Simulation summary

Within DFT-r2SCAN, VWCN [#156] (+0.8% [1-100] uniaxial strain) is found to have a density of states N(E) averaged over approximately EF ± 0.2 eV of 0.538 states/eV per atom, a strain energy per atom of 0.947 meV per atom and a uniaxial stress (tension positive) of 3.228 GPa.